Calculations on PbO (space group Pmn21) with DFT-LDA (remark: doubtful) yield an electron effective mass of 0.28 m_e.

With HSE06+D3(BJ), we obtain for 3R-NbS2 (space group R3m) a volume of 18.1 Å^3/atom.

With TASK, we obtain for rhombohedral GdCsS₂ (space group No. 166) a maximum local spin moment of 6.766 μ_B.

With DFT-LDA, we obtain for BaSrCu2Si4 (space group Amm2) (1 + 1 superlattice) a density of states N(E) averaged over approximately EF ± 0.4 eV of 0.397 states/eV per atom.

Calculations on orthorhombic CoFeSi (space group No. 62) with HSE06 hybrid DFT (remark: doubtful: it relaxed to a cell whose proportions differ from the given one's by over 8%) yield a formation energy of -0.24 eV per atom.

With PET-OMat-S (machine-learned potential), we obtain for LuScSe4 (space group P4mm) (1 + 1 superlattice) a volume of 21.3 Å^3/atom.

Calculations on monoclinic VTiB₂ (space group No. 11) (SL with (m, n) = (4, 4)) with r2SCAN meta-GGA yield a D_calc of 5.101 g/cm³, a ⟨dNN⟩ of 2.034 Å, a cell parameter a of 5.875 Å, a lattice parameter b of 3.002 Å, a unit cell dimension c of 8.891 Å and a lattice angle β of the conventional cell of 90.09 degrees.

Calculations on A15 AuTa₃ (space group No. 223) with DFT (PBEsol) yield a formation energy of -0.07 eV per atom.

Calculations on tetragonal Ru₂CaSiGe (space group No. 107) with DFT-LDA (remark: doubtful: it includes the strain energy of another functional's geometry) yield a formation energy of -0.62 eV per atom.

With r2SCAN meta-GGA, we obtain for Sc4Mn2Fe2Si3Ge (space group Pm) (2 + 2 superlattice) a volume of 16.3 Å^3/atom.

Calculations on monoclinic RuOsN₄ (space group No. 10) (SL with (m, n) = (1, 1)) with PET-OMat-S (machine-learned potential) yield a θD^el of 639.0 K.

Calculations on orthorhombic Al₅Ru₆Ge (space group No. 65) with MACE-MPA-0 (machine-learned potential) yield a volume of 13.7 Å^3/atom.

Calculations on monoclinic Cu₂CsCl₂I (space group No. 11) with r2SCAN meta-GGA yield an average distance between Cs and its 6 nearest neighbours of 3.521 Å.

With rVV10, we obtain for a sheet of BSe (two layers, turned 180°, Se over B) an E_vac − E_VBM of 5.53 eV.

Calculations on tetragonal ordered Si₀.₅Ge₀.₅S₂ (space group No. 82) (SL with (m, n) = (1, 1)) with rSCAN yield a formation energy of -0.59 eV per atom.

Experimentally, ZnSiP2 (I-42d) has a formation enthalpy of -123.9 kJ/mol. Calculations on chalcopyrite ZnSiP2 (space group I-42d) with DFT (PBEsol) yield a formation energy of -0.31 eV per atom.

Calculations on tetragonal RuFeV₂Ta₄ (space group No. 123) (SL with (m, n) = (2, 2)) with r2SCAN meta-GGA (remark: doubtful) yield a density of states N(E) averaged over approximately EF ± 0.4 eV of 0.680 states/eV per atom and a maximum local spin moment of 1.476 μ_B.

Calculations on VMoNi4 (space group Pmmn) (2 + 2 superlattice) with DFT (PBEsol) yield a density of states N(E) averaged over approximately EF ± 0.4 eV of 0.774 states/eV per atom, a Voigt–Reuss–Hill shear modulus of 105.3 GPa, a Young's modulus (Voigt–Reuss–Hill average) of 277.0 GPa, a Poisson's ratio (Voigt–Reuss–Hill average) of 0.315, a longitudinal acoustic velocity (polycrystalline average) of 6.496 km/s and an aggregate shear-wave velocity VS of 3.377 km/s.

Calculations on orthorhombic GaAg₂ (space group No. 63) with r2SCAN meta-GGA yield a calculated E_gap of 0.00 eV.

With HSE06 hybrid DFT, we obtain for tetragonal AlPdNi (space group No. 127) (SL with (m, n) = (1, 1)) a density of states N(E) averaged over approximately EF ± 0.4 eV of 0.319 states/eV per atom.

Calculations on trigonal ordered Hf₀.₅Ti₀.₅Br₁.₅Cl₁.₅ (space group No. 157) (SL with (m, n) = (3, 3)) with r2SCAN+D3(BJ) yield a formation energy of -1.86 eV per atom.

With HSE06 hybrid DFT, we obtain for orthorhombic MnCaO₂ (space group No. 59) (SL with (m, n) = (2, 2)) a magnetic moment of 1.25 μB/atom.

Calculations on monoclinic LaCN₂Br (space group No. 11) with DFT (PBEsol) (remark: doubtful) yield an electron effective mass of 1.74 m_e.

With r2SCAN+SOC, we obtain for trigonal ordered Hf₂OsAl₁.₅In₁.₅ (space group No. 164) (SL with (m, n) = (2, 2)) a density of states N(E) averaged over approximately EF ± 0.4 eV of 0.567 states/eV per atom.

Calculations on orthorhombic ordered Sc₀.₅In₀.₅N (space group No. 25) (SL with (m, n) = (3, 3)) with SevenNet-0 (machine-learned potential) yield a B0 of 128 GPa.

Calculations on Zr2Ta2SeSTe6 (space group P3m1) (2 + 2 superlattice) with r2SCAN+D3(BJ) yield a formation energy of -0.88 eV per atom.

Calculations on MnFeCo2Ge2 (space group P21/c) (2 + 2 superlattice) with DFT (PBEsol) yield a density of states N(E) averaged over approximately EF ± 0.4 eV of 0.798 states/eV per atom, a spin polarisation of the electronic states near the Fermi level of -38.29 % and a maximum local spin moment of 3.015 μ_B.

Calculations on hexagonal BiCuPtBa₂Sb (space group No. 187) (SL with (m, n) = (1, 1)) with PET-MAD-S 1.6 (machine-learned potential) yield a Voigt–Reuss–Hill shear modulus of 23.74 GPa, a Young's modulus (Voigt–Reuss–Hill average) of 61.93 GPa, an elastic stiffness coefficient c11 of 94.88 GPa, an elastic stiffness coefficient c12 of 50.57 GPa, an elastic stiffness coefficient c13 of 32.61 GPa and an elastic stiffness coefficient c33 of 67.42 GPa.

With MS-B86bl, we obtain for cubic TiTa (space group No. 221) (SL with (m, n) = (1, 1)) a density of states N(E) averaged over approximately EF ± 0.4 eV of 1.770 states/eV per atom.

Calculations on rhombohedral ordered Hg₀.₅Cd₀.₅S₀.₅Se₀.₅ (space group No. 160) with Stillinger-Weber (force field) yield a Voigt–Reuss–Hill shear modulus of 27.84 GPa, a Young's modulus (Voigt–Reuss–Hill average) of 72.07 GPa, an elastic stiffness coefficient c11 of 98.89 GPa, an elastic stiffness coefficient c12 of 39.46 GPa, an elastic stiffness coefficient c13 of 36.63 GPa and an elastic stiffness coefficient c33 of 102.0 GPa.

Calculations on tetragonal RuSi₂ (space group No. 123) with SCAN yield a volume of 14.1 Å^3/atom.

With PET-OMAD-S (machine-learned potential), we obtain for orthorhombic RuTaGe (space group No. 62) a B0 of 223 GPa.